Simulation summary

Within HSE06 hybrid DFT, hydrogen interstitial defect in a-In-La-O, In/La = 5/1 (site mean, E_F set to the CBM, μ = ½E(H2)) (remark: a learned potential made the glass; not checked against measurements; some of its traps are shallow in r2SCAN, and may ionise in a larger cell) is found to have a formation energy of the defect in the -1 charge state of 0.49 eV.

the F_O defect in a-Ga-Zn-O (Ga/Zn = 5/1) (for E_F at the conduction band minimum and ½F2 and ½O2 reservoirs, at the oxygen site formerly bound to gallium at 1.84, 1.88 and 1.90 Å) was studied in DD-PBE0 (remark: a learned potential made the glass; not checked against measurements; one site in one model; includes a lasting rearrangement of the glass), where its formation energy of the defect in the -1 charge state equals -0.20 eV.

a near-interface hydrogen interstitial in SiO2/4H-SiC(11-20) (depth 1.8 Å in amorphous SiO2 measured from interface 1, bonds to 1 O in the +1 charge state and to 1 O in the -1 state, Fermi energy at the VBM of 4H-SiC, referenced to molecular H2) was studied in HISS (remark: one site in one model; its rebonding leaves an atom further out short of a bond; the defect moves or rebonds away from this site; its depth differs with its charge; not checked against measurements), where its formation energy, charge state +1 equals -3.12 eV.

Within RPBE//rev-vdW-DF2, CH3C(CH2)N on Si-terminated CoSi2(111) with 16.1 preadsorbed Si atoms per nm² (supercell area of 1.12 nm²) (remark: the same calculation in rev-vdW-DF2 missed its lab check on clean surfaces) is found to have a ΔE_form with CH4, NH3 and H2 gases as the energy reference of 3.61 eV and a change in adsorption energy relative to the clean surface (positive = weaker binding) of 0.18 eV.